## the gas-phase dissociative electron attachment e⁻ + GeCl2(OMe) → GeCl(OMe) + Cl⁻
CCSD(T)//ωB97X-D3(BJ) results
remark: not checked against measurements
thermodynamic threshold energy at 0 K: -1.74 eV

## dissociative electron capture by gaseous SbH2Cl to give SbH2 + Cl⁻
B2GP-PLYP-D3(BJ)//ωB97X-D3(BJ) results
remark: not checked against measurements
thermodynamic threshold energy at 0 K: -0.35 eV

## gas-phase dissociative electron attachment e⁻ + InPhCl2 → InPhCl⁻ + Cl
B2GP-PLYP-D3(BJ)//ωB97X-D3(BJ) results
remark: not checked against measurements
thermodynamic threshold energy at 0 K: 1.47 eV

## the gas-phase dissociative electron attachment e⁻ + CF3OCHF2 → CF3OCF2⁻ + H, parent molecule: difluoromethyl trifluoromethyl ether
ωB97M-V//ωB97X-D3(BJ) results
remark: not checked against measurements
thermodynamic threshold energy at 0 K: 2.15 eV

## NH2⁻ + SnH2(NH2) fragmentation channel in DEA to gaseous SnH2(NH2)2
CCSD(T)//ωB97X-D3(BJ) results
remark: not checked against measurements
thermodynamic threshold energy at 0 K: 2.46 eV

## CrO⁻ formation by electron attachment to gas-phase CrOCl with loss of a neutral chlorine atom
r²SCAN-D4//ωB97X-D3(BJ) results
remark: not checked against measurements; a ground state's spin is unsure
thermodynamic threshold energy at 0 K: 3.15 eV

## gas-phase ion-pair formation e⁻ + SiEtF → SiEt⁺ + F⁻ + e⁻
CCSD(T)//ωB97X-D3(BJ) results
remark: not checked against measurements
thermodynamic threshold energy at 0 K: 9.78 eV

## gas-phase dissociative electron attachment e⁻ + Ni(CNMe) → Ni + CNMe⁻ (as loosely held pieces), CNMe: methyl isocyanide
B2GP-PLYP-D3(BJ)//ωB97X-D3(BJ) results
remark: not checked against measurements; the double hybrid and the other functionals disagree
thermodynamic threshold energy at 0 K: 2.78 eV

## ionizing collision of an electron with a free RuH(CO)2 molecule producing Ru(CO)2 + H⁺ + 2e
CCSD(T)//ωB97X-D3(BJ) results
remark: not checked against measurements
thermodynamic threshold energy at 0 K: 16.15 eV

## TiCl(NH2)⁻ + NH2 channel of dissociative attachment to TiCl(NH2)2 in the gas phase
PBE0-D3(BJ)//ωB97X-D3(BJ) results
remark: not checked against measurements
thermodynamic threshold energy at 0 K: 3.26 eV

## gas-phase ion-pair formation e⁻ + SiMe3(NHMe) → SiMe2(NHMe)⁺ + CH3⁻ + e⁻
ωB97M-V//ωB97X-D3(BJ) results
remark: not checked against measurements
thermodynamic threshold energy at 0 K: 9.30 eV

## dissociative electron capture by As(SH) to form As + SH⁻ in the gas phase
B2GP-PLYP-D3(BJ)//ωB97X-D3(BJ) results
remark: not checked against measurements
thermodynamic threshold energy at 0 K: 0.26 eV

## Te(NCO)⁻ + NCO channel of dissociative attachment to Te(NCO)2 in the gas phase
ωB97M-V//ωB97X-D3(BJ) results
remark: not checked against measurements
thermodynamic threshold energy at 0 K: 0.01 eV

## gas-phase EI fragmentation MgBr(NH2) + e⁻ → [Mg(NH2)]⁺ + Br + 2e⁻
CCSD(T)//ωB97X-D3(BJ) results
remark: not checked against measurements
thermodynamic threshold energy at 0 K: 11.31 eV

## the gas-phase dissociative electron attachment e⁻ + HfOBr → HfO⁻ + Br
B2GP-PLYP-D3(BJ)//ωB97X-D3(BJ) results
remark: not checked against measurements; includes a large, rough spin-orbit shift
thermodynamic threshold energy at 0 K: 3.19 eV

## gas-phase dissociative electron attachment e⁻ + ZnCl2(PMe3) → ZnCl(PMe3)⁻ (as loosely held pieces) + Cl
B2GP-PLYP-D3(BJ)//ωB97X-D3(BJ) results
remark: not checked against measurements
thermodynamic threshold energy at 0 K: 3.04 eV